LDA run on polar o-Hf0.5Zr0.5O2 with 3.12% of the cations replaced by Zn and 1.56% of the O sites left vacant as compensation, clamped to the polar phase's (111) plane at -2% biaxial strain, in its own lowest orientation, one quasi-random Zr16Hf15ZnO63 cell (remark: not checked against measurements) finished: energy difference from the polar Pca2_1 film, E − E_film(Pca2_1) = 0.0 meV per formula unit
HSE06 on r2SCAN+rVV10 geometries run on antipolar orthorhombic (Pbca) HfO2 with Sc on 6.25% of the cation sites and compensating vacancies on 1.56% of the O sites, clamped to the polar phase's (111) plane at -3% biaxial strain, in its own lowest orientation, one quasi-random Hf30Sc2O63 cell (remark: not checked against measurements) finished: energy difference from the polar Pca2_1 film, E − E_film(Pca2_1) = -25.7 meV per formula unit
HSE06 on r2SCAN+rVV10 geometries run on monoclinic P21/c HfO2 doped with 6.25% Sn on the cation sites, clamped to the polar phase's (111) plane at +2% biaxial strain, in its own lowest orientation, one quasi-random Hf30Sn2O64 cell (remark: not checked against measurements) finished: energy difference from the polar Pca2_1 film, E − E_film(Pca2_1) = 4.9 meV per formula unit
r2SCAN+rVV10 run on monoclinic (P21/c) ZrO2 with Y on 12.5% of the cation sites and compensating vacancies on 3.12% of the O sites, clamped to the polar phase's (001) plane at +2% biaxial strain, in its own lowest orientation, one quasi-random Zr28Y4O62 cell (remark: not checked against measurements; a more distorted form of the stress-free polar phase is lower) finished: energy difference from the polar Pca2_1 film, E − E_film(Pca2_1) = -59.8 meV per formula unit
LDA run on Hf0.5Zr0.5O2 + 12.5 at.% Gd (cation basis), orthorhombic Pbca, antipolar, with 3.12% of O sites empty to balance the dopant charge, clamped to the polar phase's (001) plane at 0% biaxial strain, in its own lowest orientation, one quasi-random Hf14Zr14Gd4O62 cell (remark: not checked against measurements) finished: energy difference from the polar Pca2_1 film, E − E_film(Pca2_1) = 1.0 meV per formula unit
HSE06 on r2SCAN+rVV10 geometries run on ZrO2 in the tetragonal P42/nmc phase with 6.25% tin substitution on the cation sublattice, clamped to the polar phase's (111) plane at 0% biaxial strain, in its own lowest orientation, one quasi-random Zr30Sn2O64 cell (remark: the same calculation in r2SCAN+rVV10 missed its lab check) finished: energy difference from the polar Pca2_1 film, E − E_film(Pca2_1) = 28.8 meV per formula unit
r2SCAN+rVV10 run on polar orthorhombic (Pca21) HfO2 with La on 12.5% of the cation sites and compensating vacancies on 3.12% of the O sites, clamped to the polar phase's (111) plane at 0% biaxial strain, in its own lowest orientation, one quasi-random Hf28La4O62 cell (remark: not checked against measurements) finished: energy difference from the polar Pca2_1 film, E − E_film(Pca2_1) = 0.0 meV per formula unit
HSE06 on r2SCAN+rVV10 geometries run on HfO2 + 6.25 at.% Ba (cation basis), orthorhombic Pbca, antipolar, with 3.12% of O sites empty to balance the dopant charge, clamped to the polar phase's (111) plane at +2% biaxial strain, in its own lowest orientation, one quasi-random Hf30Ba2O62 cell (remark: not checked against measurements) finished: energy difference from the polar Pca2_1 film, E − E_film(Pca2_1) = -11.2 meV per formula unit
r2SCAN+rVV10 run on ZrO2:La,Ta (6.25 and 6.25 cat%, respectively) in the monoclinic P21/c phase, clamped to the polar phase's (001) plane at -2% biaxial strain, in its own lowest orientation, one quasi-random Zr28La2Ta2O64 cell (remark: not checked against measurements) finished: energy difference from the polar Pca2_1 film, E − E_film(Pca2_1) = -6.4 meV per formula unit
LDA run on gadolinium-doped tetragonal HfO2 (space group P42/nmc) with Gd on 6.25% of its cation sites and compensating vacancies on 1.56% of its O sites, clamped to the polar phase's (111) plane at +2% biaxial strain, in its own lowest orientation, one quasi-random Hf30Gd2O63 cell (remark: the same calculation in r2SCAN+rVV10 missed its lab check; the tetragonal cell is distorted, and is tetragonal only on average) finished: energy difference from the polar Pca2_1 film, E − E_film(Pca2_1) = 1.8 meV per formula unit
r²SCAN run on polar o-ZrO2 with 6.25% of the cations replaced by La and 1.56% of the O sites left vacant as compensation, clamped to the polar phase's (001) plane at -3% biaxial strain, in its own lowest orientation, one quasi-random Zr30La2O63 cell (remark: not checked against measurements) finished: energy difference from the polar Pca2_1 film, E − E_film(Pca2_1) = -53.4 meV per formula unit
HSE06 on r2SCAN+rVV10 geometries run on Ba-doped m-ZrO2 (P21/c), 6.25 cat% Ba, with 3.12% compensating O vacancies, clamped to the polar phase's (001) plane at +2% biaxial strain, in its own lowest orientation, one quasi-random Zr30Ba2O62 cell (remark: not checked against measurements) finished: energy difference from the polar Pca2_1 film, E − E_film(Pca2_1) = -49.9 meV per formula unit
GGA-PBEsol run on polar o-Hf0.5Zr0.5O2 with 3.12% of the cations replaced by Sr and 1.56% of the O sites left vacant as compensation, clamped to the polar phase's (111) plane at +2% biaxial strain, in its own lowest orientation, one quasi-random Zr16Hf15SrO63 cell (remark: not checked against measurements) finished: energy difference from the polar Pca2_1 film, E − E_film(Pca2_1) = 0.0 meV per formula unit
GGA-PBEsol run on tetragonal (P42/nmc) Hf0.5Zr0.5O2 with uncompensated vacancies on 3.12% of the O sites, clamped to the polar phase's (001) plane at -2% biaxial strain, in its own lowest orientation, one quasi-random Hf16Zr16O62 cell (remark: the same calculation in r2SCAN+rVV10 missed its lab check) finished: energy difference from the polar Pca2_1 film, E − E_film(Pca2_1) = 32.1 meV per formula unit
HSE06 on r2SCAN+rVV10 geometries run on Y-doped m-HfO2 (P21/c), 6.25 cat% Y, with 1.56% compensating O vacancies, clamped to the polar phase's (111) plane at +2% biaxial strain, in its own lowest orientation, one quasi-random Hf30Y2O63 cell (remark: not checked against measurements) finished: energy difference from the polar Pca2_1 film, E − E_film(Pca2_1) = 2.8 meV per formula unit
r2SCAN+rVV10 run on Ce-doped polar orthorhombic ZrO2 (Pca2₁) with Ce on 12.5% of cation sites, clamped to the polar phase's (001) plane at -2% biaxial strain, in its own lowest orientation, one quasi-random Zr28Ce4O64 cell (remark: not checked against measurements) finished: energy difference from the polar Pca2_1 film, E − E_film(Pca2_1) = -23.9 meV per formula unit
HSE06 on r2SCAN+rVV10 geometries run on Ca-doped m-Hf0.5Zr0.5O2 (P21/c), 6.25 cat% Ca, with 3.12% compensating O vacancies, clamped to the polar phase's (111) plane at 0% biaxial strain, in its own lowest orientation, one quasi-random Hf15Zr15Ca2O62 cell (remark: not checked against measurements; the monoclinic phase is strongly distorted) finished: energy difference from the polar Pca2_1 film, E − E_film(Pca2_1) = 25.9 meV per formula unit
HSE06 on r2SCAN+rVV10 geometries run on ZrO2 + 3.12 at.% Zn (cation basis), orthorhombic Pbca, antipolar, with 1.56% of O sites empty to balance the dopant charge, clamped to the polar phase's (001) plane at +2% biaxial strain, in its own lowest orientation, one quasi-random Zr31ZnO63 cell (remark: not checked against measurements) finished: energy difference from the polar Pca2_1 film, E − E_film(Pca2_1) = -6.5 meV per formula unit
r²SCAN run on Sr-doped m-ZrO2 (P21/c), 6.25 cat% Sr, with 3.12% compensating O vacancies, clamped to the polar phase's (001) plane at 0% biaxial strain, in its own lowest orientation, one quasi-random Zr30Sr2O62 cell (remark: not checked against measurements) finished: energy difference from the polar Pca2_1 film, E − E_film(Pca2_1) = -3.9 meV per formula unit
r²SCAN run on Ti-doped polar orthorhombic HfO2 (Pca2₁) with Ti on 12.5% of cation sites, clamped to the polar phase's (111) plane at 0% biaxial strain, in its own lowest orientation, one quasi-random Hf28Ti4O64 cell (remark: not checked against measurements) finished: energy difference from the polar Pca2_1 film, E − E_film(Pca2_1) = 0.0 meV per formula unit
r²SCAN run on ZrO2 + 6.25 at.% Er (cation basis), orthorhombic Pbca, antipolar, with 1.56% of O sites empty to balance the dopant charge, clamped to the polar phase's (001) plane at 0% biaxial strain, in its own lowest orientation, one quasi-random Zr30Er2O63 cell (remark: not checked against measurements) finished: energy difference from the polar Pca2_1 film, E − E_film(Pca2_1) = -3.7 meV per formula unit
r²SCAN run on HfO2 + 3.12 at.% Be (cation basis), orthorhombic Pbca, antipolar, with 1.56% of O sites empty to balance the dopant charge, clamped to the polar phase's (001) plane at 0% biaxial strain, in its own lowest orientation, one quasi-random Hf31BeO63 cell (remark: not checked against measurements) finished: energy difference from the polar Pca2_1 film, E − E_film(Pca2_1) = -6.7 meV per formula unit
HSE06 on r2SCAN+rVV10 geometries run on Er-doped m-Hf0.5Zr0.5O2 (P21/c), 6.25 cat% Er, with 1.56% compensating O vacancies, clamped to the polar phase's (001) plane at 0% biaxial strain, in its own lowest orientation, one quasi-random Hf15Zr15Er2O63 cell (remark: not checked against measurements) finished: energy difference from the polar Pca2_1 film, E − E_film(Pca2_1) = -45.2 meV per formula unit
r2SCAN+rVV10 run on HfO2:Y,Nb (6.25 and 6.25 cat%, respectively) in the monoclinic P21/c phase, clamped to the polar phase's (001) plane at -2% biaxial strain, in its own lowest orientation, one quasi-random Hf28Y2Nb2O64 cell (remark: not checked against measurements) finished: energy difference from the polar Pca2_1 film, E − E_film(Pca2_1) = -27.9 meV per formula unit
HSE06 on r2SCAN+rVV10 geometries run on ZrO2 + 3.12 at.% Be (cation basis), orthorhombic Pbca, antipolar, with 1.56% of O sites empty to balance the dopant charge, clamped to the polar phase's (111) plane at -2% biaxial strain, in its own lowest orientation, one quasi-random Zr31BeO63 cell (remark: not checked against measurements) finished: energy difference from the polar Pca2_1 film, E − E_film(Pca2_1) = -20.3 meV per formula unit
LDA run on Ba-doped m-Hf0.5Zr0.5O2 (P21/c), 6.25 cat% Ba, with 3.12% compensating O vacancies, clamped to the polar phase's (111) plane at -2% biaxial strain, in its own lowest orientation, one quasi-random Hf15Zr15Ba2O62 cell (remark: not checked against measurements) finished: energy difference from the polar Pca2_1 film, E − E_film(Pca2_1) = 39.5 meV per formula unit
GGA-PBEsol run on HfO2 + 6.25 at.% Sr (cation basis), orthorhombic Pbca, antipolar, with 3.12% of O sites empty to balance the dopant charge, clamped to the polar phase's (001) plane at +2% biaxial strain, in its own lowest orientation, one quasi-random Hf30Sr2O62 cell (remark: not checked against measurements) finished: energy difference from the polar Pca2_1 film, E − E_film(Pca2_1) = -29.4 meV per formula unit
HSE06 on r2SCAN+rVV10 geometries run on Hf0.5Zr0.5O2 + 6.25 at.% Lu (cation basis), orthorhombic Pbca, antipolar, with 1.56% of O sites empty to balance the dopant charge, clamped to the polar phase's (111) plane at -2% biaxial strain, in its own lowest orientation, one quasi-random Hf15Zr15Lu2O63 cell (remark: not checked against measurements) finished: energy difference from the polar Pca2_1 film, E − E_film(Pca2_1) = -8.9 meV per formula unit
r2SCAN+rVV10 run on Hf0.5Zr0.5O2 + 6.25 at.% Mg (cation basis), orthorhombic Pbca, antipolar, with 3.12% of O sites empty to balance the dopant charge, clamped to the polar phase's (001) plane at 0% biaxial strain, in its own lowest orientation, one quasi-random Hf15Zr15Mg2O62 cell (remark: not checked against measurements) finished: energy difference from the polar Pca2_1 film, E − E_film(Pca2_1) = -11.4 meV per formula unit
LDA run on HfO2 + 6.25 at.% Ca (cation basis), orthorhombic Pbca, antipolar, with 3.12% of O sites empty to balance the dopant charge, clamped to the polar phase's (111) plane at 0% biaxial strain, in its own lowest orientation, one quasi-random Hf30Ca2O62 cell (remark: not checked against measurements) finished: energy difference from the polar Pca2_1 film, E − E_film(Pca2_1) = -18.4 meV per formula unit
GGA-PBEsol run on non-polar orthorhombic (Pbcn) HfO2 with La on 6.25% of the cation sites and compensating vacancies on 1.56% of the O sites, clamped to the polar phase's (001) plane at -3% biaxial strain, in its own lowest orientation, one quasi-random Hf30La2O63 cell (remark: not checked against measurements) finished: energy difference from the polar Pca2_1 film, E − E_film(Pca2_1) = 15.7 meV per formula unit
HSE06 on r2SCAN+rVV10 geometries run on gallium-doped tetragonal Hf0.5Zr0.5O2 (space group P42/nmc) with Ga on 12.5% of its cation sites and compensating vacancies on 3.12% of its O sites, clamped to the polar phase's (111) plane at 0% biaxial strain, in its own lowest orientation, one quasi-random Hf14Zr14Ga4O62 cell (remark: the same calculation in r2SCAN+rVV10 missed its lab check; the tetragonal cell is distorted, and is tetragonal only on average) finished: energy difference from the polar Pca2_1 film, E − E_film(Pca2_1) = -22.9 meV per formula unit